{"compound": "the gas-phase oxidative addition Rh(hfac)(CO) + H2O → RhH(hfac)(OH)(CO)", "system": "hfac: hexafluoroacetylacetonate", "method": "transition-state theory with Eckart tunneling on ωB97M-V//ωB97X-D3(BJ)", "remark": "this method missed its lab check on rates; may be far slower at low pressure", "log10 of the fraction of collisions leading to reaction at 100 °C (high-pressure limit)": -7.4, "log10 of the fraction of collisions leading to reaction at 200 °C (high-pressure limit)": -6.9, "log10 of the fraction of collisions leading to reaction at 300 °C (high-pressure limit)": -6.5, "log10 of the fraction of collisions leading to reaction at 400 °C (high-pressure limit)": -6.2}
{"compound": "bare monoclinic ZrO2(-111)", "system": "W atom (in F4W; bonded to 4 F, and to 2 O of the surface) of the adsorbed product of the step WF5* → WF4* + F* (earlier: WF6 dissociates at its bond to F), coverage 0.75 per nm²", "method": "PBEsol ΔSCF on r2SCAN+rVV10 geometries", "remark": "not checked against measurements; the product may have lower forms; less sure, as electrons probably drifted into a level that the hole pulls down; less sure for a transition metal in a compound", "W 4f7/2 BE shift from W with 6 bonded F neighbors in WF₆ vapor [eV]": -4.12}
{"compound": "gallium nitride", "system": "Cd–S defect pair (Cd(Ga)–S(N)), charge 0, Cs symmetry, local vibrational mode: the 3rd highest of 3, mainly a stretch of Cd-S, in a phonon gap", "method": "HSE06 at r2SCAN's lattice", "remark": "its lab check passed, but had no case like this", "harm. freq. [cm⁻¹]": 374}
{"compound": "PH₃ adsorbed on α-cristobalite SiO₂(101) with 4.9 Cl per nm²", "system": "coverage 0.61 per nm², intact", "method": "rev-vdW-DF2//r2SCAN+rVV10", "remark": "not checked against measurements", "E_ad (negative values indicate attraction to the surface) [eV]": -0.19}
{"compound": "Ni(C₂H₄)Cl* → NiCl* + C₂H₄* on Al-terminated NiAl(100)", "method": "r2SCAN+rVV10//rev-vdW-DF2", "remark": "the same calculation in rev-vdW-DF2 missed its lab check", "activation energy (E_a) relative to the adsorbed reactant state [eV]": 0.65}
{"compound": "Ti₂AlC", "space_group": "P6₃/mmc", "system": "vacancy-mediated Ir diffusion, on Al's site, paired with a vacancy of Al", "method": "r²SCAN", "Q_Bader(Ir), lowest-energy state [e]": -3.04, "local magnetic moment on Ir in the most stable configuration [Bohr magnetons]": 0, "ground-state relaxation volume [Å^3]": -4.3, "shortest Ir-Al distance in the lowest-energy state [Å]": 2.55, "shortest Ir-Ti distance in the lowest-energy state [Å]": 2.72}
{"compound": "gallium antimonide", "system": "Sn at the Sb position (Sn(Sb)), charge -1, no free-carrier scattering, 1e20 defects/cm³", "method": "PBEsol (partly with r2SCAN force constants) + T-matrix and Boltzmann transport", "remark": "the same calculation in r2SCAN missed its lab check on dopants that give free carriers; the defect's scattering is probably a little low; the host's gap nearly or wholly closes in this functional", "mean inverse phonon lifetime at 0.5 THz from defect-induced force-constant changes alone [ns⁻¹]": 0.0099, "mean inverse phonon lifetime at 1 THz from defect-induced force-constant changes alone [ns⁻¹]": 0.38, "mean inverse phonon lifetime at 1.5 THz from defect-induced force-constant changes alone [ns⁻¹]": 19, "mean inverse phonon lifetime at 2 THz from defect-induced force-constant changes alone [ns⁻¹]": 10, "mean inverse phonon lifetime at 3 THz from defect-induced force-constant changes alone [ns⁻¹]": 0.36}
{"compound": "the reaction W(CO)4* → W(CO)3* + CO* on W(110)", "method": "rev-vdW-DF2", "remark": "this method missed its lab check; a ligand is bound by another atom than usual", "activation energy (E_a) relative to the adsorbed reactant state [eV]": 0.94}
{"compound": "titanium nitride", "space_group": "Fm-3m", "system": "(100) cleavage through a layer of interstitial C, 2.79 C per nm² or 1 per 4 primitive cells of the plane, neutral cell, cut between atomic planes 2.12 Å apart, with Ti and N outermost on both sides, with C on the relaxed surface after cleaving", "method": "r²SCAN", "work function (of the face with C) [eV]": 4.10}
{"compound": "Ge(110):H, one H on each top Ge atom, after substituting Cl for 0.7 H per nm²", "system": "1.36 nm² cell", "method": "rev-vdW-DF2//r2SCAN+rVV10", "remark": "r2SCAN+rVV10 missed its lab check on level shifts", "shift of the vacuum level from the unmodified surface, relative to the potential deep in the slab [eV]": 0.24}
{"compound": "aluminum nitride", "system": "N–N defect pair (Nᵢ–Nᵢ), charge +1, spin 1/2, about C1 symmetry, nucleus: Al with 5 N at 1.78 to 2.28 Å, 2.28 Å from the atom with the most spin", "method": "PBEsol on HSE06 geometries", "remark": "the isotropic part lacks core polarization", "isotropic hyperfine parameter a for ²⁷Al [MHz]": 27.1, "²⁷Al dipolar hyperfine coupling b (A_∥ = a_iso + 2b) [MHz]": 1.77}
{"compound": "platinum incorporated substitutionally at one lattice site 5.2 Å into ferromagnetic nickel from its (100) surface", "method": "rev-vdW-DF2", "Pt height above the topmost atoms of the clean surface [Å]": -5.16, "off-site displacement of Pt [Å]": 0.04, "d_min(Pt–Ni) [Å]": 2.51, "Bader charge on Pt [e]": -0.53, "ΔM_slab [Bohr magnetons]": -0.2, "largest host-lattice atomic displacement u_max [Å]": 0.09}